DFT results

Task: estimate the HSE06 + transition-state theory with r2SCAN prefactors result for hydrogen interstitial (H_i) in a-In-Ga-Zn-O with In:Ga:Zn = 1:3:6 (154-atom supercell, sample 2) (remark: a learned potential made the glass; the activation energy is too high, to judge by measurements).
Answer: log D0 (base 10, D0 in cm²/s) from the Arrhenius relation D = D0 exp(-Ea/kT), q = +1, 100 to 400 °C -0.5

Task: estimate the r2SCAN ΔSCF on r2SCAN+rVV10 geometries result for a Cl atom (bonded to Mo, and to 2 Co of the surface; one of 2 alike) of intact adsorbed MoOCl4 on bare Co(0001) (coverage 1.19 per nm²) (remark: its lab check passed, but had no case like this; at best metastable, as a reacted form is lower).
Answer: binding energy of the Cl 2p3/2 photoemission line (zero at the Fermi level, calibrated using one measured line) 198.80 eV

Task: estimate the rev-vdW-DF2 result for the band of the O-H stretch of hydrogen-bonded OH bonded to Hf and Si (one mode per cell) at the reacting site before the step O-HfBr3* + H → O-HfBr2* + HBr (earlier: HfBr4 binds at O-H and loses Br as HBr) on hydroxylated α-cristobalite SiO2(101) (single silanols, 4.9 OH/nm²) (1.6 nm² surface cell) (remark: not checked against measurements).
Answer: IR intensity per cell with the field normal to the surface 0.8 km/mol

Task: estimate the r2SCAN+rVV10 result for the band of the C-H stretch of CH3 bonded to N (the 2nd highest in wavenumber of 5 such; 4 modes per cell) at the reacting site after the step Hf(NMe2)4 → Hf(NMe2)3* + NMe2* on bare Ru(0001) surface (1.0 nm² surface cell) (remark: not checked against measurements; the product may have lower forms).
Answer: IR intensity per cell with the field normal to the surface 93 km/mol

Task: estimate the HSE06 on r2SCAN geometries result for P6_3mc InN with a substitutional Sn_In concentration of 8.9×10²⁰ cm⁻³ (2.78% of In sites) (periodic neutral impurities, r2SCAN lattice of the undoped host, spin-orbit coupling neglected) (remark: not checked against measurements).
Answer: Fermi energy EF above the conduction-band minimum (CBM) 1.593 eV

Q: What does HSE06 give for an O vacancy with added H near the interface of monoclinic HfO2(001) on amorphous SiO2 (2.0 Å into the a-SiO2 from interface 1) (remark: one site in one model)?
A: The M_tot (spin) for charge state 0 is 1 μB, the shortest interatomic distance from the H atom to a bonded neighbour, Si, charge state 0 is 1.446 Å, the IAO charge of the H atom, charge state 0 is -0.20 e and the Hirshfeld spin on the main spin-bearing atom, Si, q = 0 is 0.67 μB.

Task: estimate the RPBE//rev-vdW-DF2 result for the reaction Ni(PF3)* → Ni* + PF3* on Ni/Si-terminated NiSi(010) (axes b < a < c) (remark: the surface itself rearranges; no saddle, as the path falls straight to the products; the top lies below the separated reactants or products).
Answer: energy barrier of the proposed pathway from the adsorbed reactant 0.38 eV

Q: What does harmonic transition-state theory on optB88-vdW//rev-vdW-DF2 give for the reaction Al(N(CH3)2)2(Cp)* → Al(N(CH3)2)(Cp)* + N(CH3)2* on Al/Cu-terminated η2-CuAl(001) (axes b < c < a) (remark: the same calculation in rev-vdW-DF2 missed its lab check on barriers)?
A: The base-10 logarithm of the per-site reverse rate constant in s⁻¹ at 300 °C and unit coverages is 8.3 and the log10 γ at 300 °C, γ = reaction probability per gas-surface collision is 0.0.

Q: What does r2SCAN give for an O atom (neighbours Zn at 2.07 Å (which has 4 O), In at 2.11 Å (4 O), In at 2.12 Å (4 O), Zn at 2.23 Å (4 O); 2.32 Å from the defect) at an O vacancy (charge +2; the missing O was bonded to 3 In and 1 Zn; nearest metals In at 2.3 Å, In at 2.4 Å, In at 2.7 Å, Zn at 2.8 Å and Zn at 3.2 Å) in amorphous indium-zinc oxide (1:5 In:Zn) (remark: not checked against measurements; a learned potential made the glass; without the cell's charged background, about 0.2 eV higher per unit of positive charge; with the core hole its sign may differ)?
A: The initial-state oxygen 1s core-electron binding energy minus its mean value in the film without defects is 0.81 eV and the initial-state O 1s core-level binding energy shift relative to the same atom in the defect-free structure is 0.79 eV.

Task: estimate the ωB97M-V/SMD//B3LYP-D4 result for the intermediate of the MoO2(OH)-OMoO2OH + H3PO4 reaction (MoO3 cluster model, Mo–O cleavage, in water) (1 further explicit water, etchant at 1 mol/L, a path on which the metal first binds the new group; at this point: with the bond whole and a new group other than water on the metal).
Answer: Wiberg bond index (WBI) for the Mo-O bond to the departing group 0.70, intrinsic atomic orbital (IAO) charge on the Mo center 1.88 e and IAO charge on the leaving O -0.78 e

Task: estimate the r2SCAN result for a Ga atom (bonded to 4 O; 2.80 Å from the defect) at an O vacancy (charge 0; the missing O was bonded to 3 Ga; nearest metals Ga at 1.4 Å, Ga at 1.6 Å, Ga at 2.0 Å, Ga at 2.8 Å and Zn at 3.1 Å) in amorphous gallium-zinc oxide (5:1 Ga:Zn) (remark: such values missed their lab check; a learned potential made the glass).
Answer: ⁷¹Ga quadrupolar coupling constant C_Q -25.1 MHz and quadrupolar asymmetry 0.33

Task: estimate the r2SCAN+rVV10 result for the etch step (*Ge)(*GeH)Ge(OH)2 + H2O(g) + H2O(g) → (*GeH)Ge(OH)3 + *GeH + H2O(g) (H2O breaking the Ge-Ge back bond, with a second H2O as the proton's relay; once the site has reacted with 1 H2O) on Ge(110) surface with each topmost Ge atom bonded to one H atom (cell area 1.36 nm²) (remark: this method missed its lab check on barriers).
Answer: E(TS) − E(adsorbed reactants) 1.05 eV, transition-state energy minus the sum of the isolated reactant energies 0.00 eV and transition-state energy relative to the adsorbed products 0.69 eV

Task: estimate the HISS result for a Hf–O defect pair (Hf(Si)–O(i)) in beta-Si3N4 (M_tot = 1 μ_B at q = -1, M_tot = 0 μ_B at q = -2, metastable state at q = -1) (remark: one charge is never the lowest (negative U); such values missed their lab check).
Answer: relaxation energy in charge state -1, from the equilibrium geometry of charge state -2 0.99 eV, HR factor, q = -1, starting at the q = -2 geometry 15, effective phonon energy at charge -1, -1/-2 configuration coordinate 59 meV, relaxation energy in charge state -2, from the equilibrium geometry of charge state -1 1.05 eV, HR factor, q = -2, starting at the q = -1 geometry 14 and effective phonon energy at charge -2, -1/-2 configuration coordinate 65 meV

Q: What does harmonic transition-state theory on rev-vdW-DF2 give for the reaction Co(acac)2* → Co(CH3C(O)CHC(CH2)O)(acac)* + H* on Co/Si-terminated CoSi(100) precovered with 1.9 acac per nm² (1.56 nm² cell, acac: acetylacetonate) (remark: this method missed its lab check on clean surfaces' barriers; any barrier to entering the layer is left out; may be too fast, as any rise to the separated fragments isn't counted)?
A: The base-10 logarithm of the reaction probability per incident gas molecule at 300 °C, if not blocked by the layer is -8.4.

Q: What does r2SCAN ΔSCF give for a S–N defect pair (S(C)–N(i)) in 4H-SiC (4H polytype, charge -1, on the C site with 4 Si at 1.88 to 1.90 Å, atom: N with 4 Si at 1.76 to 1.82 Å, part of the defect) (remark: such values missed their lab check)?
A: The N 1s core-level shift with respect to N_C in the +1 charge state is -4.96 eV, the N 1s initial-state CLS vs. N_C (q = +1) is -5.20 eV and the final-state component of the N 1s CLS (vs. N_C with q = +1) is 0.24 eV.

Q: What does r2SCAN ΔSCF on r2SCAN+rVV10 geometries give for a surface O atom (bonded to H and 2 Al, and to Hf of the adsorbate; donating an H bond to O; 1.3 Å below the adsorbate-free surface's top heavy atom) beside intact adsorbed Hf(OtBu)4 on Al2O3 (amorphous, 7.2 surface OH per nm²) (at a coverage of 0.45/nm²) (remark: its lab check passed, but had no case like this; one small patch, and a learned potential made the glass; the surface is metastable, as it has a lower form; partly dissociated, with a bond stretched by over 18%; a bond of the surface opens)?
A: The EB(O 1s) (adsorbate-free surface E_vac = 0, calibrated to one experimental line) is 537.24 eV, the O 1s binding energy shift relative to the substrate peak is 1.21 eV, the ΔBE_initial(O 1s) vs. substrate peak is 0.89 eV and the core-hole screening contribution to the O 1s BE shift relative to the substrate signal is 0.32 eV.